{"formula": "KSm2CuSe4", "sg": "Cmcm", "xc": "r2SCAN", "remark": "4f moments left out", "net magnetization [μB/atom]": 0.00}
{"formula": "AsOI", "sg": "P21", "xc": "r2SCAN+D4", "net magnetization [μB/atom]": 0.00}
{"formula": "Cs3Zr4Se8", "sg": "R-3m", "xc": "r2SCAN+rVV10", "net magnetization [μB/atom]": 0.00}
{"formula": "Li2In3Al", "sg": "Pmma", "xc": "r2SCAN", "net magnetization [μB/atom]": 0.00}
{"formula": "Mg4NF5", "sg": "Cmmm", "xc": "r2SCAN+rVV10", "net magnetization [μB/atom]": 0.00}
{"formula": "LiMgPtIn", "sg": "F-43m", "xc": "r2SCAN", "net magnetization [μB/atom]": 0.00}
{"formula": "TiAsTe", "sg": "Immm", "xc": "r2SCAN", "net magnetization [μB/atom]": 0.00}
{"formula": "Zn2Al3Sb3Te2", "sg": "C2", "xc": "r2SCAN+rVV10", "net magnetization [μB/atom]": 0.00}
{"formula": "CaAl2ThO6", "sg": "P21/m", "xc": "r2SCAN", "net magnetization [μB/atom]": 0.00}
{"formula": "Ca3Ga4Se4S5", "sg": "P-3m1", "xc": "r2SCAN+rVV10", "net magnetization [μB/atom]": 0.00}
{"formula": "Li3Pd2H", "sg": "P-3m1", "xc": "r2SCAN", "net magnetization [μB/atom]": 0.00}
{"formula": "LiZr3N4", "sg": "I4/mmm", "xc": "r2SCAN", "net magnetization [μB/atom]": 0.00}
{"formula": "Cs3PO4", "sg": "Imm2", "xc": "r2SCAN", "net magnetization [μB/atom]": 0.00}
{"formula": "CsMnP", "sg": "P4/nmm", "xc": "r2SCAN+rVV10", "net magnetization [μB/atom]": 0.00}
{"formula": "LiZn2Ga", "sg": "Fm-3m", "xc": "PBE", "net magnetization [μB/atom]": 0.00}
{"formula": "Th2Zr3Si4", "sg": "P21/c", "xc": "r2SCAN", "net magnetization [μB/atom]": 0.00}
{"formula": "LaY2Si", "sg": "R-3m", "xc": "PBEsol", "net magnetization [μB/atom]": 0.00}
{"formula": "BaCdTeS", "sg": "Cmc21", "xc": "vdW-DF-cx", "net magnetization [μB/atom]": 0.00}
{"formula": "HfNi4P2", "sg": "P42/mnm", "xc": "PBEsol", "net magnetization [μB/atom]": 0.00}
{"formula": "LiLuS2", "sg": "R-3m", "xc": "r2SCAN", "net magnetization [μB/atom]": 0.00}
{"formula": "LiPt2Zn", "sg": "P4/mmm", "xc": "r2SCAN", "net magnetization [μB/atom]": 0.00}
{"formula": "TlNbO4", "sg": "P2/c", "xc": "HSE06", "net magnetization [μB/atom]": 0.00}
{"formula": "BaAuTlPb2", "sg": "I4mm", "xc": "r2SCAN", "net magnetization [μB/atom]": 0.00}
{"formula": "HoSI", "sg": "Pmmn", "xc": "vdW-DF-cx", "remark": "4f moments left out", "net magnetization [μB/atom]": 0.00}
{"formula": "Ca2BiH2", "sg": "I4/mmm", "xc": "r2SCAN", "net magnetization [μB/atom]": 0.00}
{"formula": "KMn2SbSe", "sg": "I4mm", "xc": "r2SCAN+rVV10", "net magnetization [μB/atom]": 0.00}
{"formula": "Na5Sb2H", "sg": "R3m", "xc": "r2SCAN", "net magnetization [μB/atom]": 0.00}
{"formula": "AlGeSbO6", "sg": "P312", "xc": "HSE06", "net magnetization [μB/atom]": 0.00}
{"formula": "Ag2ScInS4", "sg": "R-3m", "xc": "r2SCAN+rVV10", "net magnetization [μB/atom]": 0.00}
{"formula": "Hg2As3F", "sg": "C2/c", "xc": "r2SCAN+rVV10", "net magnetization [μB/atom]": 0.00}
{"formula": "TlCdF3", "sg": "Pm-3m", "xc": "rev-vdW-DF2", "net magnetization [μB/atom]": 0.00}
{"formula": "GeCl2", "sg": "P41212", "xc": "optB86b-vdW", "net magnetization [μB/atom]": 0.00}